First-principles data

formula & case & functional & remark & result \\
\hline
amorphous InGaZnO4 of low density (4.75 g/cm³) & O atom (bonded to 1 In, 1 Ga and 1 Zn at 1.81 to 2.03 Å), defect-free, quenched sample 1 & LAK on r2SCAN geometries & such values missed their lab check; a learned potential made the glass & oxygen-17 quadrupolar coupling C_Q 3.35 MHz \\
amorphous In-Ga-Zn oxide (In:Ga:Zn = 1:3:2) & O atom (bonded to 1 In and 3 Zn; 2.67 Å from the defect) at interstitial H (charge -1; as H on metal; nearest metals Zn at 1.8 Å, In at 1.9 Å, Ga at 2.7 Å, In at 3.2 Å and Ga at 3.2 Å) & r²SCAN & such values missed their lab check; a learned potential made the glass; usually not the lowest form at this charge & oxygen-17 quadrupolar coupling C_Q -2.43 MHz; electric-field-gradient (EFG) asymmetry η 0.19 \\